DFT results

formula  system  experimental value  functional  remark  result
Co on GaAs(001)  -  Co on GaAs: Schottky barrier for electrons 0.76 eV (single crystal, (100) face, n-type, I-V), Schottky barrier for holes 0.61 eV (p-type, I-V)  r2SCAN with HSE06 band edges  this method failed a lab check: a barrier's change between two contacts on one III–V crystal; this method failed a lab check: a barrier's change between two nitrides or other such compounds on Si or Ge  Schottky barrier height for electrons 0.67 eV; Schottky barrier height for holes 0.55 eV
Au(111) on top of NiSi(111)  -  -  r2SCAN+rVV10  -  work of interfacial separation per unit area 2.33 J/m2; effective work of adhesion min(W_sep, 2γ_metal) 2.33 J/m2; interface spacing 1.83 angstrom
Os(0001) on top of LaInO₃(100)  -  -  r2SCAN+rVV10  -  interface spacing 1.60 angstrom
Al₀.₂₅Ga₀.₇₅As on GaAs(001) with F incorporated interstitially at the interface  1.56×10¹⁴/cm²  -  r²SCAN  -  E_seg (relative to bulk GaAs) -0.61 eV; E_seg (relative to bulk Al₀.₂₅Ga₀.₇₅As) -0.03 eV; partitioning energy (bulk Al₀.₂₅Ga₀.₇₅As minus bulk GaAs) -0.57 eV
Pnma YF3(010) on F-43m AlSb(110)  -  -  r2SCAN+rVV10  -  interface separation energy 0.47 J/m2; minimum interfacial distance 1.79 angstrom; interfacial dipole energy -1.32 eV
Ni(001) on top of tetragonal zirconia-structured ZrO₂(101)  -  Ni on ZrO2: Schottky barrier for electrons 3.2 eV (ALD film on (100) Si, internal photoemission)  r2SCAN+rVV10 with HSE06 band edges  -  Schottky barrier height for electrons 1.81 eV
Mo/HfSiO₄ stack  -  -  r²SCAN  a learned potential made the glass; this method failed a lab check: effective work function on HfO₂  gate electrode EWF 4.038 eV
Rh(111) on top of Pd₂Si(112̄1)  -  -  r2SCAN+rVV10  -  interface spacing 1.79 angstrom